Calculated properties

## O vacancy plus added H and F near the interface between amorphous SiO2 and the amorphous InGaZnO4 beneath it, distance from interface 1 into the amorphous SiO2: 5.6 Å
HSE06 hybrid DFT results
remark: one site in one model; a lower state of another sort isn't counted; not checked against measurements
binding energy (positive if bound) relative to a free H atom and a free F atom (charge +2 before and after): 7.92 eV
binding energy (positive if bound) relative to a free H atom and a free F atom (Fermi level at the VBM of amorphous InGaZnO4): 7.92 eV
binding energy (positive if bound) relative to a free H atom and a free F atom (Fermi level at mid-gap of amorphous InGaZnO4): 7.92 eV
binding energy (positive if bound) relative to a free H atom and a free F atom (Fermi level at the CBM of amorphous InGaZnO4): 7.92 eV

## an O vacancy with added H and F near the interface of monoclinic HfO2(001) on amorphous SiO2, 0.2 Å into the monoclinic HfO2 from interface 1
r2SCAN meta-GGA results
remark: one site in one model; includes a wider rearrangement of the stack; not checked against measurements
binding energy (positive if bound) relative to a free H atom and a free F atom (charge -1 before and after): 8.69 eV